Calculations on CoPdGe [Pnma] with PBEsol (remark: the magnetic order is undecided) yield a largest atomic magnetic moment of 0.22 μB, a saturation magnetisation μ_0M_s of 0.07 T, an abs(P(E_F)) of 22 % and a magnetic energy difference ΔE = E_other − E_FM (lowest-energy other order) of 1 meV per magnetic atom.
With r²SCAN, we obtain for CuAl3O6 [P-3m1] (remark: the magnetic order is undecided) a net magnetization of 0.20 μB/atom.
With G₀W₀@r2SCAN, we obtain for AgIrS2 [P21/m] a smallest direct quasiparticle gap from G0W0 on top of r2SCAN of 1.77 eV and an E_g,dir − E_g (G0W0 on r2SCAN) of 0.23 eV.
With r²SCAN, we obtain for the (10-12) surface of WFe [P63/mmc] a surface energy σ of 3.04 J/m2.
Calculations on Ta2OsC [P63/mmc] with r²SCAN yield an incompressibility of 298 GPa.
Calculations on palladium monocarbide [Cmcm] with r2SCAN+rVV10 yield a volume of 11.9 Å^3/atom.
Calculations on TiSiOF6 [R3c] with r2SCAN+rVV10 yield a ρ of 2.68 g cm⁻³, a ΔE vs. competing phases of 33 meV atom⁻¹ and a cohesive energy E_c of 5.45 eV per atom.
With r2SCAN+rVV10, we obtain for sodium tetrafluoroborate [P4/nmm] a ρ of 2.31 g cm⁻³ and a cohesive energy E_c of 4.94 eV per atom. In experiments on NaBF4 (orthorhombic, Cmcm), the density is 2.47 g/cm³ (293 K).
With diffusion Monte Carlo on cohesion (with LDA's fixed nodes), we obtain for NaScTe2 [R-3m] an atomisation energy per atom calculated with diffusion QMC of 3.82 eV per atom.
With r²SCAN, we obtain for YMo2N3 [P21/c] a net magnetization of 0.00 μB/atom.
Calculations on the (01-12) bismuth indate surface [R3c] with r²SCAN yield a surface energy σ of 0.75 J/m2.
With r²SCAN, we obtain for Ti2MoFe6 [P3m1] a volume of 13.2 Å^3/atom.
Calculations on NiPd6Hg5 [P4/mmm] with r²SCAN yield a net magnetization of 0.00 μB/atom.
Calculations on TaNiB [Pnma] with revTPSS yield a net magnetization of 0.00 μB/atom.
Calculations on La2CoSb3 [P4/nmm] with r2SCAN+rVV10 yield a volume of 27.8 Å^3/atom.
With r²SCAN, we obtain for Fe3GaAl2 [C2/m] a magnetic energy difference ΔE = E_other − E_FM (lowest-energy other order) of -127 meV per magnetic atom.
With r²SCAN, we obtain for CuGaO3 [P21/m] a volume of 11.4 Å^3/atom.
With r²SCAN, we obtain for BaZnSb2O5 [Pnma] a formation energy of -1.84 eV per atom.
Calculations on the (110) Sn3Sb2Se3 surface [Pm-3m] with r2SCAN+rVV10 yield an electron work function of 4.13 eV.
With r2SCAN+rVV10, we obtain for CuAl2Sn2P5 [C2] a formation energy of -0.36 eV per atom.
With r²SCAN, we obtain for FeNi2Au [Cmcm] a ρ of 12.08 g cm⁻³ and a ΔE vs. competing phases of 22 meV atom⁻¹.
With r²SCAN, we obtain for Ta4Cr5B8 [I4/m] a volume of 10.0 Å^3/atom.
With r²SCAN, we obtain for the (102) surface of BaMgZnP2 [Pnma] a surface energy σ of 0.75 J/m2.
Calculations on AuGaZrO4 [C2/m] with r²SCAN yield a volume of 12.6 Å^3/atom.
Calculations on ZrRuP2 [Pnma] (without spin polarization) with r2SCAN+rVV10 yield a volume of 17.2 Å^3/atom.
With PBEsol, we obtain for Fe3Al2 [I4] a formation energy of -0.21 eV per atom.
Calculations on zinc tin antimonide [R3m] (temperature: 300, doping: 20) with a constant relaxation time in r2SCAN with spin-orbit coupling yield a constant-relaxation-time thermoelectric power for 10²⁰ electrons/cm³ at 300 K of -18 μV K⁻¹ and a Seebeck coefficient at 300 K and a hole concentration of 10²⁰ cm⁻³ in the constant relaxation time approximation of -9 μV K⁻¹.
With r²SCAN, we obtain for Ag2AlBO4 [P21/c] a volume of 11.4 Å^3/atom.
With r²SCAN, we obtain for TaW [R-3m] a ρ of 17.21 g cm⁻³, a cohesive energy E_c of 7.94 eV per atom and a Fermi-level density of states of 0.469 per eV per atom.
With r2SCAN+rVV10, we obtain for the (110) surface of CdZnB2As4 [I-42m] a surface energy σ of 0.84 J/m2.
With r2SCAN+U, we obtain for FeScTaO5 [Cc] a net magnetization of 0.00 μB/atom.
Calculations on InGeSb [P3m1] with r2SCAN+rVV10 yield a volume of 30.8 Å^3/atom.